Simulation summary

Formula & Space group & System & Method & N(E) within ~0.2 eV of EF [states/eV per atom] \\
\hline
Hf6AuAs2 & P-62m & (10-10) face, 19.3 Å film & SOGGA & 0.814 \\